Task: estimate the GGA-PBE result for the (110) surface of Na2LiGaAs2 (Cmce) (4.6 Å film).
Answer: E_vac − E_VBM 3.83 eV

Q: What does LDA give for a sheet of WS₂ (P6₃/mmc, hexagonal) (1 ML)?
A: The harmonic average of the effective mass of holes over crystal directions is 0.418 mₑ.